## 4-nm TiN containing (Hf, Cl) co-doped Σ5(210) grain boundaries
DFT-PBE results
solution energy of copper: 1.34 eV
Cu migration barrier: 1.22 eV
γ_GB: 0.024 J/m2